At the HSE06@PBE level, the (100) surface of HfO2 in Pca21 (5.2 Å film) shows a computed bandgap energy of 5.9 eV. As measured, bulk HfO2 (phase not stated) has a band gap of 5.9 eV.
According to PBE, the (10-10) surface of MgTe in P63mc (8.0 Å film) has an E_surf of 0.3 J m⁻².
At the PBE level, Al substituting for Ti in Pb3ZrTi2O9 in Cmm2, No. 35 (1 in 4) shows a computed width of the largest electronic gap close to E_F of 2.285 eV and a computed energy of the lowest unoccupied state relative to the highest occupied state of 0.000 eV.
According to HSE06@PBE, the (001) facet of Ba2HfO4 in I4/mmm, No. 139 (13.5 Å film) has a computed direct band gap of 4.137 eV.
At the PBE level, Br substituting for Te in NiAs-type ZrTe (1 in 18) shows an electronic DOS in a window of about ±0.4 eV centered on the Fermi energy of 0.487 states/eV per atom.
According to PBE+D4, the (100) facet of CsRbO2 in Imm2, No. 44 (6.3 Å film) has an ionization potential (IP) of 1.9 eV.
According to PBEsol, the neutral O vacancy (next to 3 Al and 1 Mg) in MgZnAl4O8 in F-43m, No. 216 (28-atom cell) has an average displacement of first-nearest-neighbor atoms away from the defect site of -0.050 Å and a maximum change in position of a host atom of 0.189 Å.
According to PBEsol, hexagonal close-packed Ge has a unit cell dimension a of 2.913 Å, a lattice parameter c of 4.998 Å, a ρ of 6.569 g/cm3, a mean NN distance of 2.913 Å and a shortest nearest-neighbor distance of 2.913 Å. When Ge (fcc, Fd-3m) is measured, the density is 5.32 g/cm³ (293 K).
According to vdW-DF-C09, a sheet of Bi2Te3 in R-3m (2 layers) has an ionization potential (IP) of 5.0 eV. Measurements on Bi2Te3 (R-3m) find an ionisation energy of 5.3 eV (photoemission threshold).
At the PBE level, PdNiSi2 in Pmn21 shows a mean atomic volume of 14 Å3/atom.
According to r²SCAN, HfZrH4 in Imma, No. 74 has an electronic DOS in a window of about ±0.4 eV centered on the Fermi energy of 0.199 states/eV per atom.
At the PBE+D3(BJ) level, Hf2ZrS4Se2 in C2/m, No. 12 (remark: without LO-TO splitting) shows a highest-frequency Γ mode without LO–TO splitting of 317 1/cm.
According to PBE, the (10-10) surface of TiCoSi in P-62m (20.6 Å film) has a work function Φ of 3.8 eV.
According to LDA, Ta3Mo5 in Im-3m has a mean atomic volume of 16 Å3/atom.
According to r²SCAN, the (010) facet of PtNiGeSi in P2_1/m, No. 11 (5.4 Å film) has an electronic DOS in a window of about ±0.2 eV centered on the Fermi energy of 0.528 states/eV per atom.
According to LDA, Sr5Sb3O12 in P-1, No. 2 has an electronic DOS in a window of about ±0.4 eV centered on the Fermi energy of 0.097 states/eV per atom.
At the PET-OMat-S (machine-learned potential) level, SrCaZn4P4 in C2/m, No. 12 shows a transverse wave speed c_T in a polycrystalline solid of 3.136 km s⁻¹ and a Θ_D (elastic) of 379.8 K.
At the PBE level, the (0001) facet of MgCuO3 in R-3, No. 148 (13.7 Å film) shows a total magnetic moment per atom of 0.2 μB per atom.
According to PBEsol, Mo3VS8 in P-6m2 has an electronic DOS in a window of about ±0.4 eV centered on the Fermi energy of 0.181 states/eV per atom, a near-E_F spin polarization of -14.09 % and a max. atomic spin moment m_s of 0.505 μ_B.
According to PBEsol, Zn2SeTe in R3m has a unit cell dimension a of 4.145 Å and a lattice parameter c of 20.29 Å.
According to PBE+D4, the (10-10) surface of AgHF2 in R-3m (7.8 Å film) has an ionization potential (IP) of 6.2 eV.
According to revPBE, the (001) facet of RuPtGeSi in P2_1, No. 4 (9.9 Å film) (remark: doubtful: it includes the strain energy of another functional's geometry) has an E_surf of 1.4 J m⁻².
At the r²SCAN level, Ge substituting for Ga (site 2 of 5) in Ga5Al2As7 in Cm, No. 8 (1 in 15) shows a computed width of the largest electronic gap close to E_F of 0.633 eV and a computed energy of the lowest unoccupied state relative to the highest occupied state of 0.000 eV.
At the PBE0@PBE level, InGaZnO4 in R3m, No. 160 (under +0.8% of biaxial strain in the (0001) plane (on the ordered crystal's own axes)) shows a computed width of the largest electronic gap close to E_F of 3.623 eV and a computed energy of the lowest unoccupied state relative to the highest occupied state of 3.623 eV. Experimentally, unstrained InGaZnO4 (R-3m) has a band gap of 3.5 eV (single crystal).